1. wurtzite GaN (P6<sub>3</sub>mc), complex formed by F at an interstitial site and Ga-site Zn, charge -1, spin 1/2, about Cs symmetry, nucleus: Ga with 4 N at 1.94 to 1.96 Å, 1.94 Å from the atom with the most spin, mean of 2 alike: HSE06 (remark: the isotropic part lacks core polarization) gallium-69 hyperfine parameter along the principal axis of weakest coupling -75.0 MHz, intermediate-magnitude principal value of the ⁶⁹Ga hyperfine tensor -76.4 MHz, gallium-69 hyperfine parameter along the principal axis of strongest coupling -81.4 MHz